{"formula": "TaInBaO5", "sg": "C2/c, monoclinic", "xc": "r²SCAN+D3(BJ)-ATM", "cell volume per atom [Å^3/atom]": 15.5}
{"formula": "CoZr4", "sg": "Ibam, orthorhombic", "xc": "DFT-r2SCAN", "cell volume per atom [Å^3/atom]": 20.6}
{"formula": "BiSn2Sr2", "sg": "Cmmm, orthorhombic", "xc": "DFT-PBEsol", "cell volume per atom [Å^3/atom]": 32.5}
{"formula": "Co3Ge2", "sg": "C2/m, monoclinic", "xc": "DFT-PBEsol", "cell volume per atom [Å^3/atom]": 12.4}